Simulation summary

DFT-r2SCAN gives SrSnWO6 (space group P-31c) (remark: without LO-TO splitting) a highest zone-center phonon frequency of 782 cm⁻¹.